Calculated properties

Pd2Pt4Ge3 (010) (Amm2), 5.8 Å thick layer by AM05 => electronic density of states near the Fermi level (within about 0.2 eV) 0.500 states/eV per atom
IrRu3 (Imm2) by PBEsol => ΔEf -0.04 eV/atom